DFT results

At the r2SCAN+D3(BJ) level, neutral Pb on the Bi site (site 1 of 2) in kochkarite (PbBi$_{4}$Te$_{7}$) (space group No. 164) (relative to the pure elements, supercell of 36 atoms) (remark: doubtful: it includes the strain energy of another functional's geometry) shows a defect formation energy of 0.1 eV.

According to SevenNet-0 (machine-learned potential), a neutral vacant C site (site 2 of 3) in ordered Ta$_{0.6}$Nb$_{0.4}$C (space group No. 12) (relative to the pure elements, supercell of 30 atoms) has a defect formation energy of 0.6 eV.

According to r2SCAN+rVV10, a neutral vacant Te site in ordered MnSe$_{0.5}$Te$_{0.5}$ (space group No. 8) (relative to the pure elements, supercell of 32 atoms) (remark: doubtful: it includes the strain energy of another functional's geometry) has a defect formation energy of 3.2 eV.

At the PET-OMat-S (machine-learned potential) level, the neutral I self-interstitial in thallium monoiodide (space group No. 139) (32-atom supercell at +1% equibiaxial strain parallel to (001), I-rich growth conditions) shows a defect formation energy of 0.8 eV.